DFT results

According to r²SCAN+rVV10, SiI4 adsorbed on bare NiAl(110) (coverage 1.08 per nm², intact) (remark: this method missed its lab check; at best metastable, as a reacted form is lower in r2SCAN+rVV10) has an adsorption energy, defined as E(adsorbate/surface) − E(surface) − E(free adsorbate) of -0.73 eV.
According to PBEsol + Boltzmann transport with a constant mean free path, HfAg (P4/nmm) (r2SCAN structure) (remark: the same calculation in r2SCAN missed its lab check; a component's sign depends on the scattering that is assumed) has an ordinary low-field Hall coefficient R_H for B ∥ a at 295 K (negative for electrons) of 1.58 ×10⁻¹⁰ m³/C, a low-field ordinary R_H (295 K, H ∥ c) of -0.244 ×10⁻¹⁰ m³/C and a directional mean of the ordinary Hall coefficient for ω_cτ ≪ 1 at 295 K (R_H < 0 for electrons) of 0.975 ×10⁻¹⁰ m³/C.